Task: estimate the r²SCAN result for orthorhombic B2Fe6Ga (Immm).
Answer: maximum atomic magnetic moment μ_max 2.64 μ_B, saturation magnetization 1.79 T, absolute value of the spin polarization at EF 34 % and min(E_non-FM) − EFM 109 meV per magnetic atom

Q: What does r2SCAN+rVV10 give for triclinic Cr2Se5Sn (P-1)?
A: The maximum atomic magnetic moment μ_max is 2.96 μ_B, the saturation magnetization is 0.00 T and the min(E_non-FM) − EFM is -8 meV per magnetic atom.

Q: What does r²SCAN give for hexagonal GeMn2Sn (P6/mmm)?
A: The maximum atomic magnetic moment μ_max is 2.75 μ_B, the saturation magnetization is 0.82 T, the absolute value of the spin polarization at EF is 26 % and the min(E_non-FM) − EFM is 13 meV per magnetic atom.

Q: What does r2SCAN+rVV10 give for orthorhombic AsFTi2 (Cmcm) (remark: the magnetic order is undecided)?
A: The maximum atomic magnetic moment μ_max is 0.94 μ_B, the saturation magnetization is 0.00 T and the absolute value of the spin polarization at EF is 0.00 %.

Q: What does r2SCAN+rVV10 give for rhombohedral Cu2HfMnS4 (R-3m) (remark: the magnetic order is undecided)?
A: The maximum atomic magnetic moment μ_max is 4.32 μ_B, the saturation magnetization is 0.40 T, the absolute value of the spin polarization at EF is 20 % and the min(E_non-FM) − EFM is 0.0 meV per magnetic atom.

Q: What does r2SCAN+rVV10 give for orthorhombic As2Mn6Te3 (Cmme)?
A: The maximum atomic magnetic moment μ_max is 4.17 μ_B, the saturation magnetization is 0.00 T and the min(E_non-FM) − EFM is -411 meV per magnetic atom.

Q: What does r2SCAN+U give for hexagonal BaCoInO4 (P6_3)?
A: The maximum atomic magnetic moment μ_max is 2.84 μ_B, the saturation magnetization is 0.00 T and the min(E_non-FM) − EFM is -1 meV per magnetic atom.

Task: estimate the r2SCAN+U result for tetragonal O2SrTi (P4mm).
Answer: maximum atomic magnetic moment μ_max 0.89 μ_B, saturation magnetization 0.00 T, absolute value of the spin polarization at EF 0.00 % and min(E_non-FM) − EFM -84 meV per magnetic atom

Task: estimate the r2SCAN+U+rVV10 result for monoclinic CrNbO5 (P2_1) (remark: the magnetic order is undecided).
Answer: maximum atomic magnetic moment μ_max 0.86 μ_B, saturation magnetization 0.14 T and min(E_non-FM) − EFM 0.0 meV per magnetic atom

Q: What does r²SCAN give for monoclinic Co3LiMgSn3 (C2/m)?
A: The maximum atomic magnetic moment μ_max is 1.62 μ_B, the saturation magnetization is 0.34 T, the absolute value of the spin polarization at EF is 17 % and the min(E_non-FM) − EFM is 4.8 meV per magnetic atom.

Q: What does r2SCAN+U+rVV10 give for CoSnF4 (I4/mcm)?
A: The maximum atomic magnetic moment μ_max is 2.61 μ_B, the saturation magnetization is 0.00 T and the min(E_non-FM) − EFM is -2 meV per magnetic atom.

Task: estimate the r²SCAN result for tetragonal Cu2O3Sr (I4_1/amd).
Answer: maximum atomic magnetic moment μ_max 0.58 μ_B, saturation magnetization 0.00 T and min(E_non-FM) − EFM -41 meV per magnetic atom